Simulation summary

(110) surface of silicon with every outermost atom terminated by a single fluorine atom, etch step (*Si)(*SiF)SiF2 + H(g) → (*Si)SiHF2 + *SiF• (H• breaking the Si-Si chain bond; once the site has reacted with 1 F2), 1.25 nm² cell / r2SCAN+rVV10 (remark: its k-points omit Γ, so the gap may be too wide) / highest occupied orbital energy of the initial slab on the absolute vacuum scale -7.08 eV / lowest unoccupied level of the slab relative to the vacuum level before reaction -5.07 eV
methylated amorphous SiO2 (a model of SiOCH), with 2.8 Si-CH3 and 1.4 OH per nm², full inhibitor layer of hexamethyldisilazane (bound by SiMe3(NHSiMe3) + H* → SiC3H9* + SiC3H11N), 1.45 nm² cell, 0.7 molecules per nm² / r2SCAN+rVV10 (remark: another form might fill its gaps; one patch of a glass that a learned potential made; the slab may have a lower form) / slab E_HOMO (vacuum level = 0) -7.04 eV / lowest unoccupied level of the slab relative to vacuum -1.19 eV
adsorbate-free β-Si₃N₄(0001), etch step *NH + HBr(g) → Br (on 1 Si) + *NH-H (HBr splitting its H-Br bond; once the site has reacted with 1 HBr), 1.50 nm² cell / r2SCAN+rVV10 (remark: the surface is metastable, as it has a lower form) / highest occupied orbital energy of the initial slab on the absolute vacuum scale -6.16 eV / lowest unoccupied level of the slab relative to the vacuum level before reaction -3.37 eV / outward dipole moment of the cell at the TS relative to the unreacted surface 0.32 e Å